DFT results

When RuTaN2 (P-6m2) is calculated with PBE, the ρ_calc is 11.99 g/cm3, the mean NN distance is 2.186 Å, the lattice parameter a is 2.950 Å, the c is 5.695 Å and the mean distance between the ruthenium site and the 6 closest atoms is 2.293 Å. When Ti2RhAl3 (Pmm2) is calculated with MACE-MPA-0 (machine-learned potential) (remark: without LO-TO splitting), the highest phonon wavenumber at q = 0 (without LO–TO splitting) is 338 cm-1. We ran revTPSS on ZnCoFe2 (P4/mmm) and found that its calculated band gap E_g is 0.00 eV. We ran vdW-DF-cx on Au2Rh2CSe (P4mm) (remark: doubtful: it includes the strain energy of another functional's geometry) and found that its formation energy is 0.73 eV per atom.